the reaction SiH3CH3* → CH3* + SiH3* on Co/Si-terminated CoSi(100) by harmonic transition-state theory on r²SCAN+rVV10//rev-vdW-DF2 (remark: the same calculation in rev-vdW-DF2 missed its lab check on barriers; it probably has a faster way to split; the slab's lower magnetic state isn't used) => 200 °C forward rate constant, log10(k/s⁻¹) 2.3, 300 °C forward rate constant, log10(k/s⁻¹) 4.1, 400 °C forward rate constant, log10(k/s⁻¹) 5.4, lg(k_rev/s⁻¹) at 300 °C, site-normalised, unit coverages 3.2, log10 of the reactive sticking coefficient at 300 °C -0.2